First-principles data

Calculations on Ba3CaIr4Ta4 [I4mm, tetragonal] with PET-MAD-S 1.6 (machine-learned potential) yield an elastic modulus C44 of 20.23 GPa, a Voigt-Reuss-Hill Poisson ratio ν_VRH of 0.251, a longitudinal sound velocity vl (polycrystalline) of 2.980 km s⁻¹, a speed of sound (shear waves, polycrystal) of 1.719 km s⁻¹ and a Debye temperature ΘD from the average sound velocity of 188.5 K.

Calculations on Au2GaMg2 [Immm, orthorhombic] with DFT-LDA yield a density of states N(E) averaged over approximately EF ± 0.2 eV of 0.276 states/eV per atom.

With r²SCAN, we obtain for Al2Ir [I41/amd, tetragonal] (using the Al2Cu cell parameters) a mean nearest-neighbour (NN) spacing of 2.564 angstrom and an average distance from the Ir site to its 12 nearest neighbors of 2.637 angstrom.

Calculations on Ir2Ta [Pnma, orthorhombic] with HSE yield a calculated band gap of 0.00 eV.

With SOGGA11, we obtain for AlGa2InSb4 [P-42m, tetragonal] (remark: doubtful: the gap is so narrow that the bands may be inverted) a hole conductivity effective mass (directional harmonic mean) of 0.073 m_0.

With HSE, we obtain for O4TaV [Pmc21, orthorhombic] a highest spin moment of any atom of 1.643 Bohr magnetons.

With r²SCAN, we obtain for Ge3O8Pb [Immm, orthorhombic] an atomic volume of 10.5 Å^3/atom.

With MACE-MPA-0 (machine-learned potential), we obtain for MnNi2 [Pnma, orthorhombic] a formation enthalpy of -0.08 eV/atom.

Calculations on AgCaCoSi2 [I-4m2, tetragonal] with GGA-PBEsol yield a bulk modulus K of 105 GPa.

With rMS-RPBEl, we obtain for LiO6Rb [C2/m, monoclinic] a density of states N(E) averaged over approximately EF ± 0.2 eV of 1.425 states/eV per atom.

Calculations on LaSi2Zn2 [P4/mmm, tetragonal] with HSE yield a density of states N(E) averaged over approximately EF ± 0.2 eV of 0.232 states/eV per atom.

Calculations on scandium orthoarsenate [P21/c, monoclinic] with GGA-PBEsol yield a hole conductivity effective mass (directional harmonic mean) of 2.041 m_0, a G_VRH of 112.0 GPa, a polycrystalline Young's modulus (Hill) of 282.6 GPa, a Voigt-Reuss-Hill Poisson ratio ν_VRH of 0.261 and a longitudinal sound velocity vl (polycrystalline) of 8.441 km s⁻¹.

With GGA-PBEsol, we obtain for beta-tridymite silicon(IV) oxide [P63/mmc, hexagonal] (under +0.75% shear between [11-20] and [0001]) (remark: doubtful) a hole conductivity effective mass (directional harmonic mean) of 1.458 m_0.

With GGA-PBEsol, we obtain for Ca2ZnO3 [P-3m1] a formation enthalpy of -2.47 eV/atom.

With TM, we obtain for CsTe5UZr [Pmma, orthorhombic] (under +1.5% shear between [001] and [010]) a calculated band gap of 0.00 eV.

Calculations on AgMg4Pt2 [R-3m, rhombohedral] (-1.6% (0001) biaxial strain) with r²SCAN yield a density of states N(E) averaged over approximately EF ± 0.2 eV of 0.346 states/eV per atom, an energy relative to the unstrained structure of 4.843 meV/atom and an average of the two in-plane principal stresses (tension taken as positive) of -2.580 GPa.

With HSE, we obtain for HfMn2Zn3 [P4/mmm, tetragonal] (remark: not the ground state) a bulk modulus K of 85 GPa.

With r²SCAN, we obtain for IrNi3Ti4 [R-3m, rhombohedral] (-0.8% (0001) biaxial strain) a density of states N(E) averaged over approximately EF ± 0.2 eV of 1.132 states/eV per atom, an energy relative to the unstrained structure of 1.299 meV/atom and an average of the two in-plane principal stresses (tension taken as positive) of -1.939 GPa.

Calculations on CuInSe4Sn [Imma, orthorhombic] with HSE yield a calculated band gap of 0.51 eV. Experimentally, CuInSe4Sn (tetragonal) has a band gap of 0.71 eV.

With DFT-LDA, we obtain for C12H12N2S2 [P-1] a calculated band gap of 2.40 eV.

With GGA-PBEsol, we obtain for Ba2Si3O8 [P21] (+1.5% biaxial strain in the (001) plane) (remark: doubtful) a hole conductivity effective mass (directional harmonic mean) of 4.686 m_0.

Calculations on P3Y2Zr [P-3m1, trigonal] with LAK yield a density of states N(E) averaged over approximately EF ± 0.2 eV of 0.261 states/eV per atom.

With TPSS, we obtain for TiNb4Mo [F-43m] (on the lattice of TiV4Mo) a density of states N(E) averaged over approximately EF ± 0.2 eV of 0.712 states/eV per atom.

Calculations on Al3NbNi2 [P4/mmm, tetragonal] with PET-OMat-S (machine-learned potential) (remark: without LO-TO splitting) yield an ω_max(Γ) of 346 cm-1.